Simulation summary

We ran r²SCAN+rVV10 with HSE06 band edges on B on Si's site in SiSe2 [P21/c] (site 4e at 0.16 0.15 0.28, in the growth that favours it most) (remark: further charges may be stable) and found that its formation energy at the VBM for charge state 0 is 0.63 eV and its formation energy at the VBM for charge state -1 is 1.70 eV. We ran r²SCAN with HSE06 band edges on an In vacancy in RbIn₅S₈ [C2/m] (site 4i at 0.15 0 0.42, in the growth that favours it most) (remark: further charges may be stable) and found that its formation energy at the VBM for charge state +3 is -1.28 eV, its formation energy at the VBM for charge state +2 is -0.38 eV, its formation energy at the VBM for charge state +1 is 0.34 eV, its formation energy at the VBM for charge state 0 is 2.32 eV, its formation energy at the VBM for charge state -1 is 3.29 eV and its formation energy at the VBM for charge state -3 is 6.10 eV. We ran r²SCAN with HSE06 band edges on a K dopant on a Ba site in Ba₂Sn [Pnma] (site 4c at 0.02 0.25 0.18, in the growth that favours it most) and found that its formation energy at the VBM for charge state 0 is 0.45 eV and its formation energy at the VBM for charge state -1 is 0.46 eV. We ran r²SCAN with HSE06 band edges on a C dopant on a P site in RbNaZn₂P₂ [P3̄m1] (in the growth that favours it most) and found that its formation energy at the VBM for charge state +1 is 3.51 eV, its formation energy at the VBM for charge state 0 is 3.08 eV and its formation energy at the VBM for charge state -1 is 3.47 eV.